Within DFT-PBE, the (001) surface of monoclinic GeSiTi [C2/c] (8.7 Å thick layer) is found to have an electron work function of 3.8 eV.